First-principles data

LaAg₃O₄ (space group Pm-3n); PBEsol+SOC; DOS within ~0.4 eV of E_F 0.340 states/eV per atom
Ni₄AgPdSn₈ (space group C2/m), ε_biax = -1% in the (001) plane; vdW-DF-cx; DOS within ~0.4 eV of E_F 0.364 states/eV per atom
Y₃Sc₂SiTe₅ (space group C2/m), ε_biax = +1.6% in the (010) plane; DFT (PBEsol); DOS within ~0.4 eV of E_F 0.307 states/eV per atom; E_strain 6.009 meV/atom; average in-plane stress (tensile positive) 2.016 GPa
CrZn₁₂ (space group Im-3); DFT (r2SCAN) (remark: not the ground state); DOS within ~0.4 eV of E_F 0.341 states/eV per atom; near-E_F spin polarization 3.04 %; maximum atom-resolved spin moment 3.393 Bohr magnetons
Ti₃VAl₂N₂ (space group P-6m2); hybrid DFT (HSE06); DOS within ~0.4 eV of E_F 0.367 states/eV per atom
Nb8Ru3Cu5 (space group P4mm); hybrid DFT (HSE06); DOS within ~0.4 eV of E_F 0.465 states/eV per atom
MnPt₂ (space group Pnma); DFT-LDA; DOS within ~0.4 eV of E_F 0.732 states/eV per atom; maximum atom-resolved spin moment 3.521 Bohr magnetons
MnGe (space group P6/mmm), no spin; LDA+SOC; DOS within ~0.4 eV of E_F 1.507 states/eV per atom
C₁₄H₁₈Ag₂Cl₄As₂ (space group C2/m); DFT (r2SCAN); DOS within ~0.4 eV of E_F 0.078 states/eV per atom
MoGa2 (space group P6222); DFT (PBEsol); DOS within ~0.4 eV of E_F 0.479 states/eV per atom
Co2Pt5Ge3Si5 (space group R3m); DFT (r2SCAN); DOS within ~0.4 eV of E_F 0.506 states/eV per atom
Mo₂WCo₅Ni₄ (space group Pmm2), pressure: 6 GPa; DFT (PBEsol); DOS within ~0.4 eV of E_F 1.098 states/eV per atom